cubic MgHfRuPt [F-43m, No. 216]
functional: DFT (PBEsol)
lowest optical phonon frequency at Γ (imaginary shown as negative): 150.8 cm-1
electron-phonon coupling strength λ: 0.055
electron mean free path λ (300 K): 46.58 nm

tetragonal VPd [P4/mmm, No. 123]
functional: r2SCAN meta-GGA
volumetric mass density: 9.418 g/cm^3
mean NN distance: 2.666 Å
a-axis length: 2.666 Å
cell length c: 3.904 Å
⟨d⟩ from the Pd site to its 12 NNs: 2.698 Å

scheelite-type ZrSiO$_4$, +0.8% biaxial strain in the (001) plane
functional: PET-OMAD-S+D3(BJ) (machine-learned potential)
strain energy: 1.875 meV atom⁻¹
avg. in-plane stress (+ = tension): 3.873 GPa

tetragonal MgTi$_2$Cu$_3$ [P4/mmm, No. 123]
functional: DFT-LDA
remark: doubtful: it includes the strain energy of another functional's geometry
enthalpy of formation: -0.04 eV atom⁻¹

cubic ordered Ga$_{0.75}$Al$_{0.25}$N [P-43m, No. 215]
functional: r2SCAN meta-GGA
remark: without LO-TO splitting
highest optical phonon frequency at Γ: 712 cm-1

monoclinic ordered WSe$_{0.25}$S$_{0.75}$Te [Cm, No. 8]
functional: rVV10
bulk modulus: 44 GPa

rhombohedral LuCoF$_6$ [R-3, No. 148]
functional: PET-OMat-S (machine-learned potential)
C$_{44}$: 24.35 GPa
polycrystalline Poisson's ratio ν (Hill average): 0.130
longitudinal sound velocity v$_l$ (polycrystalline): 3.235 km s⁻¹
isotropic aggregate V$_S$: 2.110 km s⁻¹
Debye temperature Θ$_D$ from the average sound velocity: 274.9 K

Mn2B [I4/mcm], +1% biaxial strain in the (100) plane
functional: DFT (PBEsol)
remark: without LO-TO splitting
highest optical phonon frequency at Γ: 630 cm-1

InSc [P4/mmm]
functional: r2SCAN meta-GGA
ab-plane electron-phonon resistivity at 300 K: 21.92 μΩ-cm
300 K lattice-scattering resistivity along c: 17.24 μΩ-cm
electron-phonon coupling strength λ: 0.184
electron mean free path λ (300 K): 8.500 nm

Ti2CoRuPt2Al2 [C222]
functional: TM
density of states N(E) averaged over approximately E$_F$ ± 0.4 eV: 0.485 states/eV per atom
near-E$_F$ spin polarization: 6.25 %
largest atomic spin magnetic moment: 1.286 μ_B

cubic CoPt$_3$ [Pm-3m, No. 221], +1.5% biaxial strain in the (001) plane
functional: HSE06 hybrid DFT
lowest optical phonon frequency at Γ (imaginary shown as negative): 106.7 cm-1

orthorhombic Ba$_2$GeSe$_4$ [Ama2, No. 40]
functional: r2SCAN meta-GGA
volumetric mass density: 4.780 g/cm^3
mean NN distance: 2.595 Å
a-axis length: 10.72 Å
unit-cell edge length b: 11.06 Å
cell length c: 7.770 Å
⟨d⟩ from the Ba site to its 8 NNs: 3.454 Å